Calculated properties

hexagonal silicon carbide (SiC) (P6_3/mmc) by PBEsol => density of states within about 0.2 eV of the Fermi level 0.114 states/eV per atom, energy relative to the P3m1 structure 707.6 meV/atom
orthorhombic PdPtSi2 (Pmc2_1) by SCAN => density of states within about 0.2 eV of the Fermi level 0.242 states/eV per atom